* Ba₂GeAs₂P₂ in I2₁2₁2₁, No. 24, temperature: 300: Boltzmann equation in PET-MAD, on a structure that the potential relaxed and DFT didn't Γ_4ph/Γ_total of heat-carrying modes (300 K, BTE, ML potential) 8.4 %, phonon mean free path at 50% cumulative lattice thermal conductivity at 300 K (BTE, machine-learning potential) 14.8 nm, 300 K lattice thermal conductivity (LTC) along a from the Peierls–Boltzmann equation using a machine-learned potential 1.56 W m-1 K-1, bb component of the lattice thermal conductivity tensor at 300 K (BTE with MLIP force constants) 1.11 W m-1 K-1, c-axis κ_lat at 300 K from Boltzmann transport with a machine-learned force field 0.91 W m-1 K-1
* Au₇Ga₃Rh₃IrO₁₄ in P6₃, No. 173, temperature: 300, grain: 50: Boltzmann equation in PET-MAD, on a structure that the potential relaxed and DFT didn't Γ_4ph/Γ_total of heat-carrying modes (300 K, BTE, ML potential) 7.5 %, phonon mean free path at 50% cumulative lattice thermal conductivity at 300 K (BTE, machine-learning potential) 160.7 nm, 300 K lattice thermal conductivity (LTC) along a from the Peierls–Boltzmann equation using a machine-learned potential 14.39 W m-1 K-1, bb component of the lattice thermal conductivity tensor at 300 K (BTE with MLIP force constants) 14.39 W m-1 K-1, c-axis κ_lat at 300 K from Boltzmann transport with a machine-learned force field 18.78 W m-1 K-1, average lattice thermal conductivity at 300 K for a grain size of 50 nm (BTE, machine-learning potential) 5.36 W m-1 K-1
* Lu₅Y₅Pt₈Cu₂Sn₂Sb₈ in I4̄, No. 82, temperature: 300: Boltzmann equation in PET-MAD, on a structure that the potential relaxed and DFT didn't Γ_4ph/Γ_total of heat-carrying modes (300 K, BTE, ML potential) 3.0 %, phonon mean free path at 50% cumulative lattice thermal conductivity at 300 K (BTE, machine-learning potential) 91.6 nm, 300 K lattice thermal conductivity (LTC) along a from the Peierls–Boltzmann equation using a machine-learned potential 2.32 W m-1 K-1, bb component of the lattice thermal conductivity tensor at 300 K (BTE with MLIP force constants) 2.32 W m-1 K-1, c-axis κ_lat at 300 K from Boltzmann transport with a machine-learned force field 2.65 W m-1 K-1
* magnesium vanadium oxide (Mg₄VO₅) in R3̄m, No. 166, temperature: 300: Boltzmann equation in PET-OMat, on a structure that the potential relaxed and DFT didn't Γ_4ph/Γ_total of heat-carrying modes (300 K, BTE, ML potential) 10.4 %, phonon mean free path at 50% cumulative lattice thermal conductivity at 300 K (BTE, machine-learning potential) 17.4 nm, 300 K lattice thermal conductivity (LTC) along a from the Peierls–Boltzmann equation using a machine-learned potential 21.61 W m-1 K-1, bb component of the lattice thermal conductivity tensor at 300 K (BTE with MLIP force constants) 21.61 W m-1 K-1, c-axis κ_lat at 300 K from Boltzmann transport with a machine-learned force field 14.86 W m-1 K-1
* BeInAsTe in P3m1, No. 156, temperature: 300: Boltzmann equation in PET-MAD, on a structure that the potential relaxed and DFT didn't Γ_4ph/Γ_total of heat-carrying modes (300 K, BTE, ML potential) 12.4 %, phonon mean free path at 50% cumulative lattice thermal conductivity at 300 K (BTE, machine-learning potential) 165.7 nm, 300 K lattice thermal conductivity (LTC) along a from the Peierls–Boltzmann equation using a machine-learned potential 16.53 W m-1 K-1, bb component of the lattice thermal conductivity tensor at 300 K (BTE with MLIP force constants) 16.53 W m-1 K-1, c-axis κ_lat at 300 K from Boltzmann transport with a machine-learned force field 11.24 W m-1 K-1
* copper tantalum oxide (Cu₂Ta₄O₁₁) in C2/c, No. 15, temperature: 300: Boltzmann equation in PET-MAD, on a structure that the potential relaxed and DFT didn't Γ_4ph/Γ_total of heat-carrying modes (300 K, BTE, ML potential) 9.3 %, phonon mean free path at 50% cumulative lattice thermal conductivity at 300 K (BTE, machine-learning potential) 2.3 nm, 300 K lattice thermal conductivity (LTC) along a from the Peierls–Boltzmann equation using a machine-learned potential 1.42 W m-1 K-1, bb component of the lattice thermal conductivity tensor at 300 K (BTE with MLIP force constants) 1.48 W m-1 K-1, c-axis κ_lat at 300 K from Boltzmann transport with a machine-learned force field 1.96 W m-1 K-1
* iron gold aluminum oxide (FeAu₄Al₃O₈) in R3̄m, No. 166, temperature: 300: Boltzmann equation in PET-OMat, on a structure that the potential relaxed and DFT didn't Γ_4ph/Γ_total of heat-carrying modes (300 K, BTE, ML potential) 9.1 %, phonon mean free path at 50% cumulative lattice thermal conductivity at 300 K (BTE, machine-learning potential) 51.8 nm, 300 K lattice thermal conductivity (LTC) along a from the Peierls–Boltzmann equation using a machine-learned potential 17.21 W m-1 K-1, bb component of the lattice thermal conductivity tensor at 300 K (BTE with MLIP force constants) 17.21 W m-1 K-1, c-axis κ_lat at 300 K from Boltzmann transport with a machine-learned force field 23.97 W m-1 K-1
* yttrium cobalt oxide (YCo₃O₆) in C2/c, No. 15, temperature: 300: Boltzmann equation in PET-MAD, on a structure that the potential relaxed and DFT didn't Γ_4ph/Γ_total of heat-carrying modes (300 K, BTE, ML potential) 3.7 %, phonon mean free path at 50% cumulative lattice thermal conductivity at 300 K (BTE, machine-learning potential) 29.3 nm, 300 K lattice thermal conductivity (LTC) along a from the Peierls–Boltzmann equation using a machine-learned potential 34.04 W m-1 K-1, bb component of the lattice thermal conductivity tensor at 300 K (BTE with MLIP force constants) 31.50 W m-1 K-1, c-axis κ_lat at 300 K from Boltzmann transport with a machine-learned force field 11.10 W m-1 K-1
* BeGeN₂ in P4̄2c, No. 112, temperature: 300: Boltzmann equation in PET-MAD, on a structure that the potential relaxed and DFT didn't Γ_4ph/Γ_total of heat-carrying modes (300 K, BTE, ML potential) 1.2 %, phonon mean free path at 50% cumulative lattice thermal conductivity at 300 K (BTE, machine-learning potential) 203.9 nm, 300 K lattice thermal conductivity (LTC) along a from the Peierls–Boltzmann equation using a machine-learned potential 68.00 W m-1 K-1, bb component of the lattice thermal conductivity tensor at 300 K (BTE with MLIP force constants) 68.00 W m-1 K-1, c-axis κ_lat at 300 K from Boltzmann transport with a machine-learned force field 82.13 W m-1 K-1
* Mg₂SbN₃ in C2/m, No. 12, temperature: 300: Boltzmann equation in PET-MAD, on a structure that the potential relaxed and DFT didn't Γ_4ph/Γ_total of heat-carrying modes (300 K, BTE, ML potential) 3.5 %, phonon mean free path at 50% cumulative lattice thermal conductivity at 300 K (BTE, machine-learning potential) 66.2 nm, 300 K lattice thermal conductivity (LTC) along a from the Peierls–Boltzmann equation using a machine-learned potential 14.70 W m-1 K-1, bb component of the lattice thermal conductivity tensor at 300 K (BTE with MLIP force constants) 13.64 W m-1 K-1, c-axis κ_lat at 300 K from Boltzmann transport with a machine-learned force field 12.90 W m-1 K-1
* sodium lead nickel oxide (Na₂PbNiO₄) in C2/m, No. 12, temperature: 300: Boltzmann equation in PET-OMat, on a structure that the potential relaxed and DFT didn't Γ_4ph/Γ_total of heat-carrying modes (300 K, BTE, ML potential) 3.6 %, phonon mean free path at 50% cumulative lattice thermal conductivity at 300 K (BTE, machine-learning potential) 35.4 nm, 300 K lattice thermal conductivity (LTC) along a from the Peierls–Boltzmann equation using a machine-learned potential 2.84 W m-1 K-1, bb component of the lattice thermal conductivity tensor at 300 K (BTE with MLIP force constants) 2.79 W m-1 K-1, c-axis κ_lat at 300 K from Boltzmann transport with a machine-learned force field 3.06 W m-1 K-1
* magnesium chromium sulfide (Mg₁₆Cr₃S₁₉) in R3, No. 146, temperature: 300: Boltzmann equation in PET-OMat, on a structure that the potential relaxed and DFT didn't Γ_4ph/Γ_total of heat-carrying modes (300 K, BTE, ML potential) 14.0 %, phonon mean free path at 50% cumulative lattice thermal conductivity at 300 K (BTE, machine-learning potential) 21.8 nm, 300 K lattice thermal conductivity (LTC) along a from the Peierls–Boltzmann equation using a machine-learned potential 2.69 W m-1 K-1, bb component of the lattice thermal conductivity tensor at 300 K (BTE with MLIP force constants) 2.69 W m-1 K-1, c-axis κ_lat at 300 K from Boltzmann transport with a machine-learned force field 2.97 W m-1 K-1